Q: What does rev-vdW-DF2 give for Ir(cyclo[CCH2CH2CHCHCH2CH2CH])Cp adsorbed on Ir(100) (remark: this method missed its lab check; an adsorbate's ring lies on the surface, and has nearly left its metal)?
A: The formation energy E$_{f}$ with respect to solid iridium and gaseous CH$_{4}$ and H$_{2}$ is 9.85 eV.

Q: What does r²SCAN give for missing As atom near the interface of an Al$_{2}$O$_{3}$ film on In$_{0.5}$Ga$_{0.5}$As(110) (9.1 Å into the In0.5Ga0.5As from interface 2, the lower (110) face of In0.5Ga0.5As against Al2O3, at a site bonded to 2 Ga + 2 In, Fermi level at the VBM of In0.5Ga0.5As, against grey As) (remark: one site in one model; not checked against measurements)?
A: The defect formation energy E$_{f}$ for q = +3 is 3.41 eV, the defect formation energy E$_{f}$ for q = +2 is 3.18 eV, the defect formation energy E$_{f}$ for q = +1 is 2.46 eV, the defect formation energy E$_{f}$ for q = 0 is 3.00 eV, the defect formation energy E$_{f}$ for q = -1 is 3.30 eV and the defect formation energy E$_{f}$ for q = -2 is 4.21 eV.

Task: estimate the r2SCAN+rVV10//rev-vdW-DF2 result for HCO on I-precovered Mo(110) (5.3 I/nm²) (surface cell area 1.12 nm²) (remark: the same calculation in rev-vdW-DF2 missed its lab check on clean surfaces).
Answer: formation energy referenced to gas-phase CH$_{4}$, H$_{2}$O and H$_{2}$ 0.93 eV and ΔE$_{ads}$ relative to the clean surface (positive = weaker adsorption) 0.68 eV

Q: What does HSE give for (O$_{2}$)_i in a-GaZnO (Ga:Zn = 5:1) (next to a void, where at charge 0 it settles as triplet-state O$_{2}$, both O atoms lacking metal bonds, Fermi level at the bottom of the conduction band, O$_{2}$ gas as the reference state) (remark: a learned potential made the glass; not checked against measurements, and a related check on crystals missed; without dispersion; one site in one model)?
A: The E^f (q = 0) is 1.20 eV and the E^f (q = -2) is -0.87 eV.

Task: estimate the r2SCAN+rVV10//rev-vdW-DF2 result for atomic H adsorbed on Ru(0001) precovered with 2.9 PF3 per nm² (1.02 nm² cell) (remark: the same calculation in rev-vdW-DF2 missed its lab check on clean surfaces).
Answer: E$_{form}$ (ref. H$_{2}$(g)) -0.67 eV and ΔE$_{ads}$ relative to the clean surface (positive = weaker adsorption) 0.06 eV

Task: estimate the RPBE//rev-vdW-DF2 result for AlH(CH$_{3}$) on Al/Co-terminated CoAl(110) with 6.6 preadsorbed Cl atoms/nm² (surface cell area 0.91 nm²) (remark: the same calculation in rev-vdW-DF2 missed its lab check on clean surfaces; a bond is so stretched that an adsorbate may be little more than its pieces; an adsorbed state may be short-lived).
Answer: formation energy from bulk Al and gaseous CH$_{4}$ -0.80 eV and ΔE$_{ads}$ relative to the clean surface (positive = weaker adsorption) 0.32 eV

Q: What does rev-vdW-DF2 give for SiHCl2 adsorbed on Si-terminated C54-TiSi2(111) precovered with 3.9 (Cp) per nm² (surface cell area 1.82 nm²) (remark: this method missed its lab check on clean surfaces; the layer has a lower arrangement that the search missed)?
A: The formation energy referenced to gas-phase HCl, SiH$_{4}$ and H$_{2}$ is -1.43 eV.

Task: estimate the rev-vdW-DF2 result for AlH on Al/Cu-terminated η2-CuAl(001) (axis setting b < c < a) (remark: this method missed its lab check).
Answer: formation energy from bulk Al and gaseous H$_{2}$ -0.24 eV